Simulation summary

Ag-Au-In compound AgAu<sub>5</sub>In<sub>2</sub> in I4/mmm, #139
functional: SevenNet-0 (machine-learned potential)
remark: doubtful: the cell and its end members may not have kept one structure
mixing enthalpy with respect to Pm-3m Ag<sub>3</sub>In and Pm-3m Au<sub>3</sub>In: -15.59 meV atom⁻¹